Calculated properties

According to RPBE//rev-vdW-DF2, (CH₃)₃CNH₂ on ruthenium(0001) with a chd precoverage of 1.9 per nm² (1.59 nm² cell, chd: 1,3-cyclohexadiene) (remark: the same calculation in rev-vdW-DF2 missed its lab check on clean surfaces; the clean surface's cell may differ in width) has a ΔΔE_ads vs. clean surface (positive = weaker binding) of 0.50 eV.

According to r2SCAN+rVV10//rev-vdW-DF2, O₂ adsorbed on the (111) surface of iridium precovered with 1.9 hfac per nm² (1.61 nm² cell, hfac: hexafluoroacetylacetonate) (remark: the same calculation in rev-vdW-DF2 missed its lab check on clean surfaces; the clean surface's cell may differ in width) has a ΔΔE_ads vs. clean surface (positive = weaker binding) of 0.18 eV.